cubic Ga2In6N [Fm-3m]; HSE (remark: doubtful); average DOS within approximately ±0.2 eV of the Fermi level 0.248 states/eV per atom
beta-tungsten diphosphide, under +3.6% shear between [100] and [001]; AM05; average DOS within approximately ±0.2 eV of the Fermi level 0.181 states/eV per atom
tetragonal Pd4MgSr2Sb3 [P-4m2]; AM05; average DOS within approximately ±0.2 eV of the Fermi level 0.411 states/eV per atom
B20 chromium monogermanide [P2_13], uniaxial [111] strain of +0.75%; HSE; average DOS within approximately ±0.2 eV of the Fermi level 0.376 states/eV per atom; spin polarisation of the electronic states near the Fermi level -6.81 %; maximum spin magnetic moment on a single atom 3.668 μ_B; energy relative to the unstrained structure -3.731 meV per atom; σ (uniaxial, tension positive) -1.518 GPa